First-principles data

Nd3GaO6 in Cmc21 was studied in r²SCAN, where its mean phonon frequency (Nd) equals 145 cm-1, its mean phonon frequency (Ga) equals 247 cm-1 and its mean phonon frequency (O) equals 403 cm-1. KGd(CO3)2 in #15 was studied in r²SCAN, where its mean phonon frequency (K) equals 122 cm-1, its mean phonon frequency (Gd) equals 135 cm-1, its mean phonon frequency (C) equals 1009 cm-1 and its mean phonon frequency (O) equals 490 cm-1. La2O2(O2) in #12 was studied in r²SCAN, where its mean phonon frequency (La) equals 144 cm-1 and its mean phonon frequency (O) equals 360 cm-1. Within r²SCAN+rVV10, HgCd2Se3 in #9 is found to have a mean phonon frequency (Hg) of 58 cm-1, a mean phonon frequency (Cd) of 98 cm-1 and a mean phonon frequency (Se) of 148 cm-1. SrHfF6 in #14 was studied in r²SCAN, where its mean phonon frequency (Sr) equals 138 cm-1, its mean phonon frequency (Hf) equals 168 cm-1 and its mean phonon frequency (F) equals 288 cm-1. Within r²SCAN, SrSiO3 (strontium metasilicate) in #33 is found to have a mean phonon frequency (Sr) of 141 cm-1, a mean phonon frequency (Si) of 592 cm-1 and a mean phonon frequency (O) of 478 cm-1. Within r²SCAN+U, perovskite potassium nickel trifluoride in #221 is found to have a mean phonon frequency (K) of 134 cm-1, a mean phonon frequency (Ni) of 242 cm-1 and a mean phonon frequency (F) of 268 cm-1. CsAuS in #63 was studied in r²SCAN+rVV10, where its mean phonon frequency (Cs) equals 60 cm-1, its mean phonon frequency (Au) equals 74 cm-1 and its mean phonon frequency (S) equals 245 cm-1. Within r²SCAN+rVV10, Mn3PSe8 in #166 is found to have a mean phonon frequency (Mn) of 227 cm-1, a mean phonon frequency (P) of 261 cm-1 and a mean phonon frequency (Se) of 148 cm-1. PtGeS3 in #12 was studied in r²SCAN+rVV10, where its mean phonon frequency (Pt) equals 123 cm-1, its mean phonon frequency (Ge) equals 207 cm-1 and its mean phonon frequency (S) equals 289 cm-1. Within r²SCAN+U, Mn2VO6 in P42/mnm is found to have a mean phonon frequency of 421 cm-1, a Debye temperature of the mean phonon frequency of 807 K, a widest phonon gap of 0 cm-1, a zero point energy of 78.3 meV/atom and an isochoric specific heat at 298 K of 0.619 J/(g K). Na2S2O8 (sodium persulfate) in #2 was studied in r²SCAN, where its mean phonon frequency (Na) equals 166 cm-1, its mean phonon frequency (S) equals 674 cm-1 and its mean phonon frequency (O) equals 506 cm-1.